ScPdGe (P-62m): theory against experiment

### Lattice constant c
| source | value | notes |
|---|---|---|
| GGA-PBEsol | 3.92 Å | calculated |
| expt. | 3.958 Å | ZrNiAl type |